First-principles data

BeNiN (P-6m2, #187) by DFT (r2SCAN) → volume 8.9 Å³/atom